Calculated properties

Q: What does rev-vdW-DF2 give for the band of the Hf-N stretch of N bonded to two C and Hf (mixed with the N-C stretch of CH2 bonded to C and N; the 2nd highest in wavenumber of 3 such; one mode per cell) at the reacting site after the step O-H* + Hf(NEtMe)4 → O-Hf(NEtMe)3* + HNEtMe on amorphous SiO2 with a surface OH density of 4.1 nm⁻² (lateral cell size 1.5 nm²) (remark: not checked against measurements; one small patch, and a learned potential made the glass; the product may have lower forms)?
A: The infrared intensity (per cell, field normal to the surface) is 0.8 km/mol.